| crystal | space group | system | method | remark | top zone-centre optical mode [1/cm] |
|---|---|---|---|---|---|
| Cd2Zn3O5 | Cm | +2.4% uniaxial strain along [100] | r2SCAN | without LO-TO splitting | 538 |
| AlBN2 | Pmc21 | under 2 GPa pressure | r2SCAN | without LO-TO splitting | 1021 |
| MgTaN2 | R-3m | - | BEEF-vdW | without LO-TO splitting | 673 |
| In2GaAlP4 | R3m | - | PBEsol | without LO-TO splitting | 437 |